DFT results

## aluminum- and gadolinium-doped Pca2_1 Hf₀.₅Zr₀.₅O₂ with the two dopants on 6.25% and 6.25% of the cation sites respectively and 3.12% of the O sites vacant for charge compensation, fully relaxed Hf₁₄Zr₁₄Al₂Gd₂O₆₂ supercell, one special quasi-random structure
DFT-PBEsol results
remark: not checked against measurements
a lattice parameter: 5.229 Å
b-axis lattice parameter: 5.048 Å
c-axis lattice constant: 5.061 Å

## wurtzite AlN with 8.33% In on the cation sublattice, (0001)-oriented film at +1% biaxial strain, single Al₄₄In₄N₄₈ special quasirandom structure
r2SCAN+rVV10 results
remark: not checked against measurements
a lattice parameter: 3.170 Å
c-axis lattice constant: 5.007 Å

## AlN with 16.7% cation-site B doping in the layered-hexagonal (h-BN-type) phase, layers held planar, fully relaxed Al₄₀B₈N₄₈ supercell, one special quasi-random structure
DFT (r2SCAN) results
remark: not checked against measurements
a lattice parameter: 3.120 Å
c-axis lattice constant: 4.542 Å

## ZnO in the wurtzite structure, (0001) thin film under -2% biaxial strain
r2SCAN+rVV10 results
remark: not checked against measurements
a lattice parameter: 3.161 Å
c-axis lattice constant: 5.304 Å

## Y-substituted polar orthorhombic Hf₀.₅Zr₀.₅O₂ with Y on 18.8% of cation sites and 4.69% of the O sites vacant to compensate it, fully relaxed Hf₁₃Zr₁₃Y₆O₆₁ supercell, one special quasi-random structure
DFT (LDA) results
remark: the polar phase is strongly distorted; a more distorted form of the stress-free polar phase is lower
a lattice parameter: 5.179 Å
b-axis lattice parameter: 5.077 Å
c-axis lattice constant: 5.077 Å

## rutile TiO₂ with 2 Ti replaced by La and 1 oxygen vacancy in a supercell of 8 formula units, lowest-energy configuration found, (110) film under +2% biaxial strain, space group P1, ideal rutile axes with a ≤ b
DFT-PBEsol results
remark: not checked against measurements; the rutile cell is partly reconstructed; for one orientation of the dopants
unit cell parameter a: 5.033 Å
unit cell parameter b: 5.070 Å
c lattice parameter: 3.104 Å
unit-cell volume per formula unit (V/Z): 38.77 Å³
maximum angular distortion of the unit cell from 90°: 10.5 °

## wurtzite GaN with Li on 12.5% of the cation sites and P on 12.5% of the cation sites, stress-free, one quasi-random Ga36Li6P6N48 cell
hybrid DFT (HSE06) results
remark: not checked against measurements
a lattice parameter: 3.158 Å
c-axis lattice constant: 5.160 Å

## wurtzite Al₀.₆₇Sc₀.₃₃N with 16.7% La on the cation sublattice, (0001)-oriented film at +2% biaxial strain, single Al₂₄Sc₁₆La₈N₄₈ special quasirandom structure
DFT (LDA) results
remark: not checked against measurements
a lattice parameter: 3.459 Å
c-axis lattice constant: 4.947 Å

## wurtzite Ga0.75Sc0.25N with La on 4.17% of the cation sites, stress-free, one quasi-random Ga34Sc12La2N48 cell
DFT-PBEsol results
remark: not checked against measurements
a lattice parameter: 3.304 Å
c-axis lattice constant: 5.223 Å

## anatase cell of 12 TiO₂ units in which bismuth replaces 2 of the titanium atoms and 1 oxygen atom is missing, stress-free P1 structure, lowest-energy arrangement identified, parent anatase axes, a ≤ b
r2SCAN+rVV10 results
remark: not checked against measurements; the anatase cell is partly reconstructed
unit cell parameter a: 3.540 Å
unit cell parameter b: 3.656 Å
c lattice parameter: 11.280 Å
unit-cell volume per formula unit (V/Z): 36.36 Å³
maximum angular distortion of the unit cell from 90°: 4.9 °

## rock-salt CTi
RPBE results
unit-cell parameter a: 4.3593 Å
experiment: a = 4.329 Å (NaCl (B1) type, stoichiometric composition)

## polar o-phase of HfO₂ (Pca2₁), (111) thin film under 0% biaxial strain
DFT (r2SCAN) results
remark: not checked against measurements
a lattice parameter: 5.247 Å
b-axis lattice parameter: 5.030 Å
c-axis lattice constant: 5.059 Å